DFT results

LAK run on hexagonal SiO2 in P6222, no. 180 finished: energy relative to the P6422 phase = 0.00 meV per atom
DFT (r2SCAN) run on anatase (TiO2) (remark: doubtful: it includes the strain energy of another functional's geometry) finished: energy relative to the P6422 phase = -151.0 meV per atom